Computed values

β-Si₃N₄(10-10) with 4.5 NH₂ and 4.5 NH per nm², after replacing 1.5 NH₂ per nm² by Br, surface area of 1.32 nm² per cell | r2SCAN+rVV10 | back-bond scission count per cell: 0
Ge(111) with one H on every top Ge atom after H→F exchange of 2.4 per nm², surface area of 1.25 nm² per cell | r2SCAN+rVV10 | back-bond scission count per cell: 0
N/Al(100) with 6.3 N atoms nm⁻² adsorbed on the originally clean surface, surface area of 1.27 nm² per cell | r2SCAN+rVV10 (remark: a rebuilt layer, which a real surface needn't reach) | back-bond scission count per cell: 35
O/Nb(110) with 4.3 O atoms nm⁻² adsorbed on the originally clean surface, surface area of 0.92 nm² per cell | r2SCAN+rVV10 | back-bond scission count per cell: 0
Br/W(110) with 7.1 Br atoms nm⁻² adsorbed on the originally clean surface, surface area of 0.85 nm² per cell | r2SCAN+rVV10 | back-bond scission count per cell: 0